Calculated properties

Calculations on the reaction [C4H9S]* + HfCl4 → Cl* + [C4H9S]HfCl3 at a full inhibitor layer of butanethiol (bound by BuSH + OH* → C4H9S* + H2O; 3.3 per nm²), less one molecule per cell, on OH-terminated amorphous HfO₂ (6.7 OH nm⁻²) (1.19 nm² cell) with rev-vdW-DF2//r²SCAN+rVV10 (remark: not checked against measurements; one patch of a glass that a learned potential made; the separated products may be too high) yield a reaction energy (from the separated reactants to the separated products) of 0.52 eV.
With r²SCAN+rVV10 on rescaled PBEsol geometries, we obtain for manganese as a solute on the (111) face of Cu (Fm3̄m) (unreconstructed, with the B step (close-packed, with a triangular microfacet), on the vicinal (332) surface with terraces 11.7 Å wide, one Mn per 7.6 Å of step) (remark: not checked against measurements; a single point with large forces left, so relaxing it would change the energy; the binding is too near zero to tell its sign) a binding energy to the step (from its best terrace site to its best step site, positive if it gathers at steps) of 0.04 eV, a change in the step energy per length (on moving the Mn from the terrace to the step) of -5 meV/Å, a log10 of the ratio of its best step site's occupancy to its best terrace site's (dilute Boltzmann estimate at 25 °C) of 0.7, a log10 of the ratio of its best step site's occupancy to its best terrace site's (dilute Boltzmann estimate at 200 °C) of 0.4 and a log10 of the ratio of its best step site's occupancy to its best terrace site's (dilute Boltzmann estimate at 400 °C) of 0.3.
With r²SCAN+rVV10, we obtain for a Ta atom (bonded to 5 Cl, and to O of the surface) of intact adsorbed TaCl5 on dehydrated amorphous SiO₂ with strained, exposed Si sites and 1.4 free OH/nm² (coverage 0.69 per nm²) (remark: one small patch, and a learned potential made the glass; the surface is metastable, as it has a lower form; at best metastable, as a reacted form is lower; a bond of the surface opens) a shortest bond length Ta-Cl of 2.31 Å, a longest bond length Ta-Cl of 2.40 Å, a bond length Ta-O (to the surface) of 1.97 Å and a height above the adsorbate-free surface's top heavy atom of 0.7 Å.
With r²SCAN with a full core hole, we obtain for an O atom (neighbours Zn at 2.01 Å (which has 4 O), In at 2.14 Å (5 O), In at 2.21 Å (6 O), In at 2.23 Å (5 O)) in amorphous InGaZnO_x (In/Ga/Zn molar ratio 3/1/2) (defect-free, quenched sample 4, 1 eV broadening, energy scale calibrated to ZnO's measured peak) (remark: not checked against measurements; a learned potential made the glass) a peak cross-section of the O K-edge absorption (1st of 3 peaks) of 0.89 Mb, a peak cross-section of the O K-edge absorption (2nd of 3 peaks) of 0.74 Mb and a peak cross-section of the O K-edge absorption (3rd of 3 peaks) of 0.57 Mb.
With scalar-relativistic r²SCAN, we obtain for an isolated neutral Ga–Xe atom pair (lowest electronic state found, positive if the Xe end is positive) a dipole moment (0.3 Å apart) of -0.80 D, a dipole moment (0.35 Å apart) of -0.46 D, a dipole moment (0.4 Å apart) of -0.40 D, a dipole moment (0.45 Å apart) of -0.38 D, a dipole moment (0.5 Å apart) of -1.93 D and a dipole moment (0.6 Å apart) of 0.09 D.
Calculations on the Σ5 (310)[001] symmetric tilt grain boundary in bcc Mo (pulled along its normal at 0 K with the lateral lattice held, 52-site bicrystal 5.2 Å across at its narrowest with boundaries 13 Å apart, 450 eV cutoff) with r²SCAN yield a mean lateral stress (at the highest normal stress, tension positive) of 16.6 GPa and a shear stress on the boundary plane (at the highest normal stress) of 0.0 GPa.
Calculations on the reaction O-H* + HfCpCl3 → O-Hf(C5H5)Cl2* + HCl (HfCpCl3 = trichloro(cyclopentadienyl)hafnium) on amorphous MoO₃ surface bearing 4.1 OH groups per square nanometer, a model of the native oxide on Mo metal (1.46 nm² cell, gas at 10 Pa) with transition-state theory on optB88-vdW//r²SCAN+rVV10 (remark: r2SCAN+rVV10 missed its lab check on sticking probabilities; one patch of a glass that a learned potential made) yield a log10 of the net rate per site in s⁻¹, ignoring competing reactions (150 °C) of 2.8, a log10 of the net rate per site in s⁻¹, ignoring competing reactions (250 °C) of 2.5, a log10 of the net rate per site in s⁻¹, ignoring competing reactions (350 °C) of 2.3 and a log10 of the net rate per site in s⁻¹, ignoring competing reactions (450 °C) of 2.0.
With B2GP-PLYP-D3(BJ)//ωB97X-D3(BJ), we obtain for the gas-phase dissociation BCl2(OSiMe3) → BCl(OSiMe3) + Cl (remark: not checked against measurements) a bond dissociation energy at 0 K of 5.08 eV.